Calculated properties

| Crystal | Space group | Method | Remark | Maximum zone-center phonon frequency (no LO-TO splitting) [cm^-1] |
|---|---|---|---|---|
| CaLa<sub>2</sub>Ga<sub>3</sub> | P4/mmm | DFT-PBEsol | without LO-TO splitting | 181 |